DFT results

Within HSE06 hybrid DFT, BaHf4N6 (space group P2_1/m) is found to have a calculated smallest direct gap of 2.80 eV and a calculated fundamental gap including spin–orbit effects of 2.75 eV.
Within r2SCAN+rVV10, La3Pd2Tl3 (space group P-62m) is found to have a shear modulus μ of 24 GPa and a modulus of elasticity of 65 GPa.
Within HSE06 hybrid DFT, Ba3In2O5F2 (space group I4/mmm) is found to have a HSE06 Fermi surface complexity factor for electrons of 1.2, a minimum eigenvalue of the electron effective mass tensor at the HSE06 level of 0.27 m0, a largest principal electron effective mass (HSE06) of 0.95 m0, a min[E_CB2(k) − E_CB1(k)] for k near the CBM (HSE06) of 1.06 eV, an assured n-type complexity factor calculated with the HSE06 hybrid functional of 1.2 and an assured electron density-of-states effective mass (HSE06) of 0.40 m0.
MgCd4Te5(132) (space group I-4) was studied in r2SCAN meta-GGA, where its surface formation energy equals 0.29 J/m^2.